| Crystal | Symmetry | Case | Functional | Remark | Result |
|---|---|---|---|---|---|
| the reaction RhCl3* + AlI2* → AlClI2* + RhCl2* on Al/Rh-terminated RhAl(110) | - | - | rev-vdW-DF2 | this method puts whole depositions too far uphill; a pose with a barely broken bond is lower | ΔEr (each adsorbed species calculated separately) -0.97 eV |
| LiPd | P-6m2, no. 187 | r2SCAN structure | r2SCAN + SOC | - | Sharvin conductance per unit area through the (0001) plane 0.254 ×10¹⁵ S/m²; Sharvin conductance per unit area through the (10-10) plane 0.720 ×10¹⁵ S/m²; Sharvin conductance per unit area through the (11-20) plane 0.765 ×10¹⁵ S/m²; Sharvin conductance per unit area through the (10-11) plane 0.647 ×10¹⁵ S/m² |
| gaseous Si(nPr)Cl3⁻ | - | doublet, anion of: trichloro(propyl)silane | ωB97X-D3(BJ) | - | zero-point energy 2.686 eV |
| the reaction CH2NH2* → CH2* + NH2* on W(110) | - | - | rev-vdW-DF2 | this method missed its lab check | activation energy from the adsorbed reactant 0.77 eV |
| a-InGaZnO4 (cooled at 3 K/ps) with interstitial H | - | 168-atom sample no. 6 | HSE06 (relaxed in HSE06) + transition-state theory with r2SCAN prefactors | a learned potential made the glass; the activation energy is too high, to judge by measurements | log10 of the defect diffusion coefficient in cm²/s for charge state +1 at 100 °C -21.6; log10 of the defect diffusion coefficient in cm²/s for charge state +1 at 200 °C -17.2; log10 of the defect diffusion coefficient in cm²/s for charge state +1 at 300 °C -14.3; log10 of the defect diffusion coefficient in cm²/s for charge state +1 at 400 °C -12.2 |
| RP-structured Ca2HfO4 | - | (001) film at -2% biaxial strain, space group Pbca, the ideal Ruddlesden-Popper cell's axes a ≤ b, single domain at 0 K and fixed strain | r2SCAN+rVV10 with PBEsol's Born charges and ε∞ | not checked against measurements | effective out-of-plane k value over ±1 MV/cm 14.5; field-induced polarization perpendicular to the film at 1 MV/cm 1.20 μC/cm2; energy-storage density W at 1 MV/cm normal to the film 0.61 J/cm³ |
| argutite (GeO2) | - | germanium-site silver, in its lowest form at each charge | DD-r2SCAN | the supercell may bias an open shell's anisotropy; not checked against measurements | lowest principal elastic dipole moment at charge 0 (positive sign: defect expands the lattice) 9.3 eV; second-largest principal component of the elastic dipole tensor for charge state 0 (positive if the defect expands the lattice) 13.5 eV; maximum eigenvalue of the elastic dipole tensor Pij for q = 0 (positive = expansive) 16.9 eV |
| bare Cu(111) | - | Cl atom (bonded to Hf) of intact adsorbed HfCl4, coverage 1.14 per nm² | PBEsol ΔSCF on r2SCAN+rVV10 geometries | its lab check passed, but had no case like this | EB(Cl 2p3/2) (EF = 0, calibrated to one experimental line) 198.47 eV |
| CuAu-ordered GaAlAs2 | P-4m2 | Cl on As's site, an ordered alloy, with the pure elements as reservoirs | rev-vdW-DF2 with HSE06 band edges | not checked against measurements | formation energy with the Fermi level at midgap 0.67 eV; defect charge state q (EF at midgap) 2 e |
| m-ZrO2 | - | oxygen-site arsenic, charge 0, spin 1/2, on the O site with 3 Zr at a mean 2.09 Å, about C1 symmetry, nucleus: O with 3 Zr at 2.03 to 2.29 Å, 2.62 Å from the atom with the most spin | DD-PBE0 on HSE06 geometries | this charge is never the stable one | isotropic part of the ¹⁷O hyperfine tensor -20.5 MHz; ¹⁷O axial hyperfine parameter b with A∥ = a + 2b -11.8 MHz; ¹⁷O quadrupolar coupling constant CQ -0.51 MHz; integrated spin magnetization in the atom's Voronoi volume 0.076 electrons |
| amorphous In2O3 | - | In atom (with a share of the trapped electrons; neighbours O at 2.07, 2.12, 2.17 and 2.50 Å; nearest metal In at 2.89 Å; 1.9 Å from the defect) at an O vacancy holding one H (charge -1; as H on metal; the missing O was bonded to 3 In; nearest metals In at 1.4 Å, In at 1.9 Å, In at 2.3 Å, In at 3.1 Å and In at 3.8 Å) | DFT-r2SCAN | such values missed their lab check, which had only other elements; a learned potential made the glass; metals trap two of the electrons, and in HSE06 such forms are almost never as stable as charge +1; the sign means little, as η is near 1 | QCC C_Q for In-115 -157 MHz; quadrupolar asymmetry parameter ηQ 0.97 |
| H-precovered Si0.5Ge0.5(001)-(2×1), reaction site excepted, under −2.0% epitaxial strain to match Si | - | reaction Si2H6(g) → SiH3* + SiH3* (dissociative adsorption; SiH3 goes to the Si atom and SiH3 to the Ge atom) at the two atoms of one dimer (bare Si and bare Ge), 2.36 nm² cell | r2SCAN+rVV10 | one random arrangement of the alloy | change in activation energy on including ZPE, with the adsorbed state as the initial state -0.06 eV; change in the transition-state energy on including ZPE, versus separated reactants -0.03 eV; zero-point energy correction to the adsorption energy before reaction 0.03 eV; zero-point correction to ΔE_rxn, from the separated reactants to the product 0.04 eV |
| gas-phase reaction e + HfCl4(NH3) → NH3⁺ + HfCl4 + 2e | - | - | ωB97M-V//ωB97X-D3(BJ) | not checked against measurements | thermochemical onset at 0 K 11.10 eV |
| elementary step Mo(NH2)Cl3* + H* → Mo(NH2)Cl2* + HCl* on β-Mo2N(001) with mixed Mo/N termination | - | - | harmonic transition-state theory on r2SCAN+rVV10//rev-vdW-DF2 | the same calculation in rev-vdW-DF2 missed its lab check on barriers; may include the slab's own magnetism; the program warned about an electronic state; only an estimate, as no saddle converged | log10 of the forward rate constant in s⁻¹ at 200 °C, per site at unit coverages -15.8; log10 of the forward rate constant in s⁻¹ at 300 °C, per site at unit coverages -10.6; log10 of the forward rate constant in s⁻¹ at 400 °C, per site at unit coverages -7.0; log10 of the site-normalized backward rate constant in s⁻¹ at unit coverages, 300 °C 9.6 |
| F/4H-SiC(0001) at a coverage of one F on every surface Si site | - | etch step (*C)3SiF + H(g) → (*C)2SiHF + *C• (H• breaking the Si-C back bond, from the Si side), 0.98 nm² cell | r2SCAN+rVV10 | not checked against measurements; on the hexagonally stacked one of this polytype's two terraces | E_ads of the reactant (negative if bound) -0.04 eV; reaction energy from separated reactants to product 0.79 eV |
| β-Si3N4(0001) with a mixed termination of 6.0 OH nm⁻² and 6.0 NH nm⁻² | - | etch step (*N)2(*NH)SiF + HF(g) + HF(g) → (*N)2SiF2···*NH2 + HF(g) (HF adding across the Si-N back bond (to *NH), with a second HF as the proton's relay), 1.50 nm² cell | rev-vdW-DF2//r2SCAN+rVV10 | not checked against measurements; the surface is metastable, as it has a lower form | combined adsorption energy E_ads of both molecules in the pre-reaction complex (negative if favourable) -1.01 eV; E_rxn (non-interacting products minus non-interacting reactants) 0.30 eV; energy of the adsorbed products relative to the separated reactants -0.34 eV; desorption energy E_des of the volatile product 0.64 eV |
| a-In–Ga–Zn–O with cation ratio In:Ga:Zn = 1:2:1 | - | Zn atom (bonded to 4 O; 3.98 Å from the defect) at an O vacancy (charge +2; the missing O was bonded to 3 Ga; nearest metals Ga at 2.5 Å, Ga at 2.6 Å, Ga at 2.8 Å, Zn at 3.5 Å and Ga at 3.6 Å) | DFT-r2SCAN | such values missed their lab check; a learned potential made the glass; includes a lasting rearrangement of the glass | QCC C_Q for Zn-67 -17.4 MHz; quadrupolar asymmetry parameter ηQ 0.78 |
| H_i defect in amorphous In-Ga-Zn oxide, cation ratio In:Ga:Zn = 2:2:1 | - | mean over sites | HSE06 (relaxed in HSE06) | a learned potential made the glass; not checked against measurements; in r2SCAN it would probably ionise first at some sites | lowest barrier for a single H hop between metal atoms, charge state -1 0.66 eV |
| (101) surface of α-cristobalite SiO2 with a single-silanol density of 4.9 nm⁻² | - | Hf atom (in C9H16HfN2; bonded to 2 N and 5 C, and to O of the surface) of the adsorbed product of the step O-Hf(C5H5)(NMe2)2* + H → O-Hf(C5H5)(NMe2)(NMeCH2)* + H2 (earlier: HfCp(NMe2)3 binds at O-H and loses NMe2 as HNMe2), coverage 0.61 per nm² | HSE06 ΔSCF on r2SCAN+rVV10 geometries | not checked against measurements; the product may have lower forms; less sure for a transition metal in a compound | shift in Hf 4f7/2 binding energy from that of Hf bound to 3 N and 5 C in tris(dimethylamido)cyclopentadienylhafnium vapour 0.71 eV |
| Ni2TaAl | Fm-3m, no. 225 | - | DFT-PBEsol | not checked against measurements; the lattice has imaginary phonons at 295 K in one or more functionals | spin-summed Fermi surface area 25.5 Å⁻²; ⟨vF⟩ 4.10 ×10⁵ m/s; N(EF) 0.528 states/(eV atom) |
| silicon dangling bond back-bonded to one silicon and two germanium atoms near the interface of HfO2/SiO2 on Si0.75Ge0.25(001) biaxially strained to match silicon | - | 0.6 Å into the Si0.75Ge0.25 from interface 4, the lower (001) face of Si0.75Ge0.25 against SiO2, total charge 0, reaction: Si-H + H′2 → Si-H′ + HH′ | HISS | one path at one site in one model; more than one step, with one saddle converged; the same calculation in HSE06 missed its lab check | transition-state energy ETS referenced to the isolated neutral passivated dangling bond and H2(g) 3.49 eV |
| gaseous tetrakis(trifluorophosphine)nickel (Ni(PF3)4) | - | F atom (bonded to P; one of 12 alike), isolated molecule | PBEsol ΔSCF on r2SCAN+rVV10 geometries | its lab check passed, but lacked some of these elements | F 1s BE (vs. E_vac, one-point calibration to experiment) 693.84 eV; chemical shift ΔEb of the fluorine 1s binding energy relative to fluorine bonded to hydrogen in HF vapour -0.47 eV |
| the gas-phase dissociative electron attachment e⁻ + HfCp2(OMe) → HfCp(OMe)⁻ + Cp | - | - | B2GP-PLYP-D3(BJ)//ωB97X-D3(BJ) | not checked against measurements; spin-contaminated | thermochemical onset at 0 K 4.26 eV |
| AlN | - | hydrogen interstitial defect, charge +1, C3v symmetry, atom: the defect's H, with 1 N as neighbours | DFT-r2SCAN | - | single-atom spring constant k_max along the stiffest direction with all other atoms clamped 44.5 eV/Å²; self-force constant along the middle principal axis with the rest of the lattice frozen 1.01 eV/Å²; smallest eigenvalue of the on-site force-constant matrix with all other atoms held fixed 1.00 eV/Å²; EZP(H) − EZP(D) in the harmonic approximation 78 meV |